Q: What does r2SCAN give for VMo (space group Imma, orthorhombic)?
A: The σ_abs/V for a small spherical nanoparticle in water at λ = 400–700 nm is 10 μm²/μm³ and the σ_abs/V for a small spherical nanoparticle in water at λ = 700–1350 nm is 3.6 μm²/μm³.

Q: What does r2SCAN give for Mo2RuSi (space group Immm)?
A: The σ_abs/V for a small spherical nanoparticle in water at λ = 400–700 nm is 7.8 μm²/μm³ and the σ_abs/V for a small spherical nanoparticle in water at λ = 700–1350 nm is 4.1 μm²/μm³.

Q: What does r2SCAN give for Nb3WMo (space group C2/m, monoclinic)?
A: The σ_abs/V for a small spherical nanoparticle in water at λ = 400–700 nm is 11 μm²/μm³ and the σ_abs/V for a small spherical nanoparticle in water at λ = 700–1350 nm is 4.1 μm²/μm³.

Task: estimate the r2SCAN result for Ti2MoGe2 (space group P4/mbm, tetragonal).
Answer: σ_abs/V for a small spherical nanoparticle in water at λ = 400–700 nm 12 μm²/μm³ and σ_abs/V for a small spherical nanoparticle in water at λ = 700–1350 nm 5.1 μm²/μm³